Crystal	Case	Functional	Remark	Result
the reaction AlH(Cp)* → AlH* + (Cp)* on Al/Ni-terminated NiAl(110)	-	harmonic transition-state theory on r2SCAN+rVV10//rev-vdW-DF2	the same calculation in rev-vdW-DF2 missed its lab check on barriers; the barrier may be too low, as DFT didn't follow the whole path	log10 of the forward rate constant in s⁻¹ (200 °C) -2.6; log10 of the forward rate constant in s⁻¹ (300 °C) 0.0; log10 of the forward rate constant in s⁻¹ (400 °C) 1.8; log10 of the backward rate constant in s⁻¹ (300 °C, per site at unit coverages) 2.0
H2S adsorbed on bare Cu(100)	coverage 0.99 per nm², intact	RPBE	the same calculation in r2SCAN+rVV10 missed its lab check	adsorption energy (negative if bound) -0.11 eV